DFT results

Task: estimate the r²SCAN+DMFT at 600 K with no U on the anions result for Ca1 O10 V4 (Pmm2, orthorhombic).
Answer: photon energy at which an insulator's absorption reaches 5 per μm by DMFT 3.1 eV, solar absorptance of a 200 nm film by DMFT 28 %, absorption coefficient at 633 nm by DMFT 1.9 per μm and reflectance at 633 nm by DMFT 15 %

Q: What does r²SCAN+DMFT at 600 K with no U on the anions give for Al1 O6 V1 W1 (Pbcn, orthorhombic)?
A: The photon energy at which an insulator's absorption reaches 5 per μm by DMFT is 1.9 eV, the solar absorptance of a 200 nm film by DMFT is 54 %, the absorption coefficient at 633 nm by DMFT is 5.2 per μm and the reflectance at 633 nm by DMFT is 20 %.

Task: estimate the r²SCAN+DMFT at 600 K with no U on the anions result for B1 Cr3 O6 (Pnma, orthorhombic).
Answer: photon energy at which an insulator's absorption reaches 5 per μm by DMFT 2.2 eV, solar absorptance of an insulator's 200 nm film by DMFT 30 %, absorption coefficient at 633 nm by DMFT 2.7 per μm, reflectance at 633 nm by DMFT 19 % and gap of the paramagnet in DMFT's optics 1.9 eV

Task: estimate the r²SCAN+DMFT at 600 K with no U on the anions result for α-Ni2SiO4.
Answer: photon energy at which an insulator's absorption reaches 5 per μm by DMFT 5.3 eV, solar absorptance of a 200 nm film by DMFT 0.0 %, absorption coefficient at 633 nm by DMFT 0.0 per μm, reflectance at 633 nm by DMFT 8 % and gap of the paramagnet in DMFT's optics 4.0 eV